At the r2SCAN on r2SCAN+rVV10 geometries level, a surface Mo atom (bonded to H and 10 Mo, and to Si of the adsorbate; 0.1 Å above the adsorbate-free surface's top heavy atom; one of 3 alike) beside reacted SiH3(NiPr2) (split into C6H16NSi (on Mo) and H (on Mo)) on pristine Mo(110) (θ = 0.89 nm⁻²) (remark: other products may be lower) shows a Bader effective charge of molybdenum in the ground state of 0.17 e, a Bader charge of Mo with the core hole (hole charge included) of -0.32 e and an initial-state Mo 3d5/2 CLS range over like atoms (max − min) of 0.11 eV.